Simulation summary

According to r²SCAN+rVV10, free-standing 2H-MoTe2 monolayer with Pd at the Mo site (remark: such values missed their lab check) has a charge-state transition level (+/2+) referenced to the VBM of -0.44 eV, a charge-state transition level (+/2+) under the CBM of 1.62 eV, a vacuum-referenced (+2/+1) charge transition level of -5.52 eV, a charge-state transition level (0/+) referenced to the VBM of 0.25 eV, a charge-state transition level (0/+) under the CBM of 0.93 eV and a vacuum-referenced (+1/0) charge transition level of -4.83 eV.

At the r²SCAN level, non-defect O atom near the interface of a-InGaZn4O7 with an a-Al2O3 overlayer (5.1 Å into the amorphous Al2O3 from interface 2, total charge +1, reaction: O-H → H on another O, sought towards the channel's middle) (remark: one path at one site in one model; not checked against measurements) shows an E_a (forward) of 1.60 eV.

At the HSE level, Zr on La's site in hexagonal La2O3 (P-3m1) (in its lowest form at each charge) (remark: not checked against measurements) shows a change in charged-state formation energy at E_F = VBM, q = +1, hydrostatic ΔV/V = -1.5% of -99 meV, a change in charged-state formation energy at E_F = VBM, q = +1, hydrostatic ΔV/V = +1.5% of 85 meV, a strain-induced shift in formation energy under -2% in-plane biaxial strain on (001), q = +1, E_F = E_VBM of -206 meV, a strain-induced shift in formation energy under +2% in-plane biaxial strain on (001), q = +1, E_F = E_VBM of 212 meV, a strain-induced shift in formation energy for the lowest-energy defect orientation, uniaxial stress along [100], -1% strain, q = +1, E_F = E_VBM of -30 meV and a strain-induced shift in formation energy for the lowest-energy defect orientation, uniaxial stress along [100], +1% strain, q = +1, E_F = E_VBM of 7 meV.

According to r²SCAN, a tin-for-indium substitution in bixbyite indium oxide (8a site, CN = 6 (O), d_avg = 2.18 Å) has a Bader charge of the Sn atom in charge state +1 of 2.54 e.

According to HSE, a boron–chromium defect pair (B(Si)–Cr(i)) in c-silicon (lowest-energy structure taken separately for each charge) has a relaxation volume of the defect with charge +1, electron chemical potential at the VBM of -8.2 Å3, a V_rel (q = +1, E_F = CBM) of -11.1 Å3, a (dE_f/dε_∥)_min over orientations, (001) biaxial strain, tension positive, q = +1, E_F = E_VBM of 31 meV/%, a biaxial strain coefficient of the defect formation energy ((001) plane, tensile positive), highest value over all orientations, charge state +1, Fermi energy at the valence-band edge of 79 meV/%, a strain derivative of the defect formation energy for uniaxial stress along [110] (tensile strain positive), charge state +1, E_F at the VBM, minimum over defect orientations of 1 meV/% and a maximum strain derivative of the defect formation energy over orientations, uniaxial tension along [110], charge state +1, Fermi level at the VBM of 49 meV/%.

At the optB86b-vdW level, monolayer GaSe-type GaTe on a polar monolayer of α-In2Se3 (1×1 on 1×1 cells, the polar layer strained to fit, the polar layer's dipole away from GaSe-type GaTe, which lies on its sixfold side) (remark: not checked against measurements) shows a valence band edge of GaSe-type GaTe relative to the vacuum below the polar layer of -4.580 eV and a conduction band edge of GaSe-type GaTe relative to the vacuum below the polar layer of -3.095 eV.

According to transition-state theory on HSE06-D3(BJ)//r²SCAN+rVV10, the etch step (*Ge)(*GeH)(*Si)Si(OH) + H2O(g) → (*Ge)(*Si)Si(OH)2 + *GeH2 (H2O breaking the Si-Ge dimer bond) on (2×1)-reconstructed Si0.5Ge0.5(100) surface with each dimer atom terminated by one hydrogen atom (attack on the 2.46 Å bond of Si, initial distances to O, Si, Ge and Ge of 1.66, 2.36, 2.40 and 2.46 Å respectively, 1.22 nm² slab cell) (remark: r2SCAN+rVV10 missed its lab check on barriers; one random arrangement of the alloy) has a log10 of the rate of passage through the TS in s⁻¹ per free site from the gas-phase reactant at 1 Torr and 25 °C of -11.5, a log10 of the rate of passage through the TS in s⁻¹ per free site from the gas-phase reactant at 1 Torr and 250 °C of -5.4, a log10 of the rate of passage through the TS in s⁻¹ per free site from the gas-phase reactant at 1 Torr and 600 °C of -2.1, a log10 of the rate constant in s⁻¹ for reaction from the adsorbed state at 25 °C of -8.2, a log10 of the rate constant in s⁻¹ for reaction from the adsorbed state at 250 °C of 0.5 and a log10 of the rate constant in s⁻¹ for reaction from the adsorbed state at 600 °C of 5.2.

According to r²SCAN, a chlorine–vacancy defect pair (Cl(O)–V(O)) in sapphire (alumina) (lowest-energy structure taken separately for each charge) (remark: the pair may not be bound; the supercell may bias an open shell's anisotropy; not checked against measurements) has a rate of change of the formation energy with equibiaxial tensile strain in (001), charge +2, Fermi level at the top of the valence band of -195 meV/%, a strain derivative of the defect formation energy for uniaxial stress along [100] (tensile strain positive), charge state +2, E_F at the VBM, minimum over defect orientations of -122 meV/% and a maximum strain derivative of the defect formation energy over orientations, uniaxial tension along [100], charge state +2, Fermi level at the VBM of -31 meV/%.

At the RPBE level, an isolated Ru adatom on Rh(111) covered with 0.25 ML of Cl (remark: the same calculation in r2SCAN+rVV10 missed its lab check on metal adatoms; the adatom is metastable, as it's lower once it enters or rearranges the surface; functionals disagree on its spin; the added element's arrangement is assumed) shows an adsorption energy relative to the free atom (negative = bound) of -4.428 eV.

According to PBEsol on r²SCAN+rVV10 geometries, the 180° domain wall on the (21-30) plane in wurtzite Al0.833Ga0.167N (IDB* wall with one kink per 2.5 unit cells, moving by kink propagation, one random alloy configuration with 216 sites) (remark: not checked against measurements) has a DW energy of 305 mJ/m².

According to PBE0-D3(BJ)//ωB97X-D3(BJ), the insertion B(CH3)3(g) + SiH2(g) → CH3B(CH3)SiH2CH3(g) has a H(products) − H(reactants) at 298 K of -211.4 kJ mol⁻¹.

According to ωB97M-V/SMD//B3LYP-D4 with 12 explicit outer waters, aqueous [Ge(C4H3O6)(OH)3]²⁻ (trigonal bipyramidal, singlet, ligand bound by 1 alcohol O and 1 carboxyl O, protonated at alcohol O; ligand, in any protonation state: L-tartrate) has a sum of IAO charges on the outer-shell water molecules of -0.55 e.

At the HISS level, V_O + F near the interface of a-SiO2 on a-InGaZnO4 (model 2) (distance from interface 1 into the amorphous InGaZnO4: 0.5 Å) (remark: one site in one model; includes a wider rearrangement of the stack; a lower structure may be missing; not checked against measurements) shows a F binding energy with E_F at the valence band edge of a-InGaZnO4 (free-atom reference, positive = bound) of 2.60 eV and a F binding energy with E_F at midgap of a-InGaZnO4 (free-atom reference, positive = bound) of 4.38 eV.

According to CCSD(T)//PBE0-D3(BJ), the gas-phase reaction B(iBu)Cl2 → BHCl2 + Me2C=CH2 (remark: not checked against measurements) has a molar enthalpy of reaction, Δ_rH_m, at 298 K of 122.2 kJ mol⁻¹.

According to HSE, oxygen vacancy in TiN(001)/a-SiO2/TiN(001) stack with 1.7 extra O atoms per nm² (in amorphous SiO2, 10.1 Å from the outermost electrode layer at interface 1, site with 2 Si nearest neighbours, areal density 8.6×10¹³ cm⁻²) (remark: one site in one model) has an equilibrium defect charge state at the electrode's Fermi level of 0.00 e, a number of electrons the electrode gains from the defect, from Bader analysis of 0.00 and a shortest distance between Si atoms across the vacancy of 2.60 angstrom.

According to GGA-PBEsol, Ca-Ta co-doped wurtzite AlN with 4.17% Ca and 2.08% Ta on the cation sites (zero stress, single Al45Ca2TaN48 SQS, homogeneous polarization switching via the nonpolar h-BN-like phase) (remark: the same calculation in r2SCAN+rVV10 missed its lab check; real films switch at far lower fields) has a theoretical intrinsic coercivity from the steepest slope of the polarization-reversal path, forward of 23.9 MV/cm and a backward-switching intrinsic E_c, from the steepest gradient of the energy–polarization path of 23.9 MV/cm.

According to r²SCAN + Landauer transport, the asymmetric 32° grain boundary (-3 -2 3)/(-1 -3 8) in θ-CuAl2 (remark: this method missed its lab check on pure metals' clean boundaries) has a specific resistance of 0.968 fΩ m², a mean electron reflectance with the (-3 -2 3) grain as the incident side of 47.1 %, a mean electron reflectance with the (-1 -3 8) grain as the incident side of 51.9 % and an areal Landauer conductance of 0.5113 ×10¹⁵ S/m².

At the transition-state theory on rev-vdW-DF2//r²SCAN+rVV10 level, the reaction MoF6 → MoF5* + F* (with further changes of bonds) on bare C54 TiSi2(001) surface (cell footprint 1.57 nm², gas pressure set to 10 Pa) (remark: this method missed its lab check on sticking probabilities; a lower, reacted state exists; an upper limit; includes a rearrangement of the surface; no saddle was found; other bonds change too; the adsorbed molecule has a nearly broken bond; the slab has a lower form) shows a lg(r_net / s⁻¹) per site, competing pathways excluded, T = 150 °C of 4.2, a lg(r_net / s⁻¹) per site, competing pathways excluded, T = 250 °C of 4.2, a lg(r_net / s⁻¹) per site, competing pathways excluded, T = 350 °C of 4.2 and a lg(r_net / s⁻¹) per site, competing pathways excluded, T = 450 °C of 4.1.

At the DD-r²SCAN level, an indium-for-silicon substitution in 4H-silicon carbide (#186) (at the h site of Si, total magnetic moment 1 μ_B for q = 0 and 0 μ_B for q = -1) (remark: such values missed their lab check) shows an E_em^vert (e⁻ capture, initial q = 0) of 2.63 eV, a vertical excitation energy from the defect level to the CBM, initial charge state -1 of 3.21 eV, a vertical transition energy for radiative hole capture, initial charge state -1 of 0.29 eV and a vertical photoionisation energy for hole release from charge state 0 of 0.88 eV.

According to LAK + Boltzmann transport with a constant mean free path, C14 ScRu2 (relaxed using the r2SCAN functional) (remark: not checked against measurements) has a Δρ_⊥/ρ_0 (orbital, averaged over three axes, Bλ = 100 T·nm) of 2.1 %, a Δρ_⊥/ρ_0 (orbital, averaged over three axes, Bλ = 1000 T·nm) of 52 %, an orbital Δρ_∥/ρ_0 averaged over three axes at Bℓ = 100 T·nm of 0.93 % and an orbital Δρ_∥/ρ_0 averaged over three axes at Bℓ = 1000 T·nm of 17 %.

According to r²SCAN, a zinc-for-silicon substitution in beta-silicon nitride (total spin moment of 2 μB in the 0 charge state and 1 μB in the -1 charge state) (remark: from an extrapolated curve; such values missed their lab check) has an E(q = 0, R_eq of q = -1) − E(q = 0, R_eq of q = 0) of 0.28 eV and a S (q = 0, from the q = -1 geometry) of 2.9.

At the r²SCAN+rVV10 level, wurtzite AlN with 8.33% B on the cation sublattice (Al44B4N48 SQS (one configuration), (0001) film strained biaxially by -2%, homogeneous +P to -P or reverse switching through the layered hexagonal structure) shows a V‡ per cation site of 18.63 Å3, a (c/a)_TS of 1.594 and a calculated E_g (at the transition state) of 4.46 eV.

At the ωB97M-V//ωB97X-D3(BJ) level, the gas-phase dissociation Ir(EtCp)(CO)2⁻ → Ir(CO)2⁻ + EtCp (remark: not checked against measurements; far from the other functionals) shows an energy of dissociation at 0 K of 2.47 eV.

At the DD-PBE0 on r²SCAN geometries level, one extra Mo atom in phosphosilicate glass whose P:Si atomic ratio is 1:8 (E_F = E_CBM − E_g/2) (remark: not checked against measurements; the glass is a bond-switching model; no lower charge was tried) shows a thermodynamically stable charge state of 2 e.

According to r²SCAN + transition-state theory with r²SCAN vibrations, the Si adatom on the Rh/Si-terminated (010) surface of MnP-type RhSi (unreconstructed) (remark: this method missed its lab check on pure metals' adatoms) has a log10 of the defect diffusion coefficient in cm²/s at 300 °C perpendicular to [100] of -12.1, a common logarithm of the surface mass-transport product δD (cm³/s) across [100] in stoichiometric material at 100 °C of -29.9, a common logarithm of the surface mass-transport product δD (cm³/s) across [100] in stoichiometric material at 300 °C of -22.8 and a common logarithm of the surface mass-transport product δD (cm³/s) across [100] in stoichiometric material at 400 °C of -20.8.

According to DFT-LDA, the anatase polymorph of TiO2 with 1 Ba and 2 Ta incorporated substitutionally at Ti sites for every 8 formula units (most favorable arrangement found, P2 symmetry, no external stress, a ≤ b in the ideal anatase frame) (remark: the same calculation in PBEsol on the r2SCAN+rVV10 structure missed its lab check) has an ε_∞,aa of 5.63, a b-axis optical permittivity of 5.63 and a clamped-ion dielectric constant in the c direction of 5.10.

At the r²SCAN level, an In atom (neighbours O at 2.08, 2.16, 2.18, 2.18 and 2.28 Å; H at 1.94 Å; nearest metal Ga at 3.09 Å; 1.94 Å from the defect) at an O vacancy holding one H (charge -1; as H on metal; the missing O was bonded to 3 In and 1 Ga; nearest metals Ga at 2.0 Å, In at 2.3 Å, In at 2.3 Å, In at 2.8 Å and Zn at 3.5 Å) in amorphous mixed oxide of indium, gallium and zinc in the atomic proportions 3:2:1 (remark: not checked against measurements; a learned potential made the glass; it may ionize in a larger cell; metals trap two of the electrons, and in HSE06 such forms are almost never as stable as charge +1; includes a lasting rearrangement of the glass; without the cell's charged background, about 0.2 eV higher per unit of positive charge; with the core hole its sign may differ) shows an In 1s binding energy shift in the initial-state approximation, relative to the In mean in the pristine film of -0.11 eV and an In 1s binding energy shift without final-state effects, relative to the same atom in the absence of the defect of -0.01 eV.

According to rev-vdW-DF2//r²SCAN+rVV10, hexafluorobutadiene adsorbed on amorphous HfO2 with 6.7 OH per nm² (associative (non-dissociative) adsorption at 0.84 nm⁻²) (remark: not checked against measurements; one small patch, and a learned potential made the glass) has an E_ads (negative for stable adsorption) of -0.56 eV.

According to r²SCAN+rVV10, the reaction GeH4(g) + Cl* → H* + GeH3Cl(g) (exchange with a surface group; the two bonds swap partners) at a surface Ge atom on Cl-covered Ge(110) (1.36 nm² cell) (remark: not checked against measurements; includes a rearrangement after desorption; includes the strain of a crowded layer) has an E_a,overall incl. desorption (largest energy increase from any state to a later one) of 1.91 eV.

According to CCSD(T)//ωB97X-D3(BJ), the ionizing electron–SnO(OH)2 collision producing SnO(OH) + OH⁺ + 2e in the gas phase (remark: not checked against measurements) has a thermodynamic threshold (T = 0 K) of 16.06 eV.

At the HSE06-D3(BJ) on r²SCAN+rVV10 geometries level, an AbC BaC-stacked antiparallel heterobilayer of SnS2 on ZrS2 (site order bottom to top, uppercase = anion, coherently strained layers) (remark: not checked against measurements) shows an electrostatic potential jump from the vacuum below to the vacuum above of -29.7 mV.

According to r²SCAN, an O atom (of a hydroxyl; neighbours Zn at 2.03 Å (which has 4 O), Zn at 2.11 Å (4 O), Zn at 2.12 Å (4 O); H at 0.971 Å; 0.97 Å from the defect) at interstitial H (charge +1; as a hydroxyl; nearest metals Zn at 2.5 Å, Zn at 2.6 Å, Zn at 2.6 Å, In at 2.7 Å and In at 3.2 Å) in low-density amorphous structure of InGaZnO4 at 5.24 grams per cubic centimetre (remark: not checked against measurements; a learned potential made the glass; includes a lasting rearrangement of the glass; without the cell's charged background, about 0.2 eV higher per unit of positive charge; with the core hole its sign may differ) has an O 1s binding energy shift in the initial-state approximation, relative to the O mean in the pristine film of 0.77 eV and an O 1s binding energy shift without final-state effects, relative to the same atom in the absence of the defect of 0.80 eV.